According to DFT (r2SCAN), Ti4PdPt3Sn4 (space group P-43m) (+6.75% shear strain between [110] and [001]) has a directionally averaged hole effective mass (harmonic mean) of 0.745 m_e, a strain energy per atom of 19.65 meV per atom and a shear component of the stress tensor of 4.689 GPa. At the optB88-vdW level, La2BiAlO6 (space group P-6m2, hexagonal) shows a directionally averaged hole effective mass (harmonic mean) of 0.932 m_e. At the DFT-LDA level, Ge2SSe (space group Pmn2_1, orthorhombic) (under biaxial strain of -1.6% in the (010) plane) shows a directionally averaged hole effective mass (harmonic mean) of 0.246 m_e. According to rSCAN, Pb4Zr2Sb2O13 (space group Imm2, orthorhombic) has a directionally averaged hole effective mass (harmonic mean) of 0.964 m_e. At the DFT (r2SCAN) level, Pb2BiNbO6 (space group Amm2, orthorhombic) ((010) biaxial strain, ε_∥ = -3%, ε_⊥ = 0) shows a directionally averaged hole effective mass (harmonic mean) of 0.663 m_e, a strain energy per atom of 14.21 meV per atom and an average of the two in-plane principal stresses (tension taken as positive) of -4.797 GPa. At the PBEsol+D3(BJ) level, Na4PbCTe (space group R3m, rhombohedral) (remark: doubtful) shows a directionally averaged hole effective mass (harmonic mean) of 1.487 m_e. At the DFT (PBEsol) level, a sheet of AlSe (-0.75% uniaxial strain along a shortest lattice vector) shows a directionally averaged hole effective mass (harmonic mean) of 0.763 m_e, a strain energy per atom of 0.455 meV per atom and a uniaxial stress (tension positive) of -0.334 N/m. According to DFT-LDA, GaSbO4 (space group P3_121, trigonal) (remark: doubtful) has a directionally averaged hole effective mass (harmonic mean) of 6.350 m_e. According to DFT (r2SCAN), ZrSiO4 (space group P-42_1m, tetragonal) (under an applied pressure of 2.5 GPa) has a directionally averaged hole effective mass (harmonic mean) of 2.198 m_e. At the PBE+D3(BJ) level, W3MoS8 (space group P-6m2, hexagonal) ((0001) biaxial strain, ε_∥ = +2.25%, ε_⊥ = 0) shows a directionally averaged hole effective mass (harmonic mean) of 0.617 m_e, a strain energy per atom of 15.36 meV per atom and an average of the two in-plane principal stresses (tension taken as positive) of 6.205 GPa. At the DFT (PBEsol) level, LaYHf2O7 (space group Imma) (remark: doubtful) shows a directionally averaged hole effective mass (harmonic mean) of 0.751 m_e. At the rSCAN level, SnO (space group Pmn2_1, orthorhombic) (uniaxial strain ∥ [001]: +2%) shows a directionally averaged hole effective mass (harmonic mean) of 0.850 m_e. At the DFT (PBE) level, YAlBN3 (space group P3m1) shows a directionally averaged hole effective mass (harmonic mean) of 1.148 m_e. According to DFT (PBE), rutile TiO2 (+4.5% [001]/[100] shear strain) has a directionally averaged hole effective mass (harmonic mean) of 3.804 m_e, a strain energy per atom of 7.774 meV per atom and a shear component of the stress tensor of 5.190 GPa. As measured, unstrained TiO2 (anatase, I41/amd) has a hole mass of 0.8 m_e (298 K). According to PBE+D3(BJ), WMoS4 (space group Pm, monoclinic) (under biaxial strain of -1% in the (001) plane) has a directionally averaged hole effective mass (harmonic mean) of 0.717 m_e, a strain energy per atom of 3.389 meV per atom and an average of the two in-plane principal stresses (tension taken as positive) of -3.024 GPa. At the DFT (PBE) level, Ba2Cd2BiAsF2 (space group P4mm) (-1% biaxial strain in the (001) plane) shows a directionally averaged hole effective mass (harmonic mean) of 0.246 m_e, a strain energy per atom of 1.187 meV per atom and an average of the two in-plane principal stresses (tension taken as positive) of -0.745 GPa.